formula, functional, minimum adsorbate–surface B–Ru distance [angstrom], intramolecular B–Cl bond length of the adsorbed species [angstrom]
BCl/Ru(0001), rev-vdW-DF2, 2.13, 1.75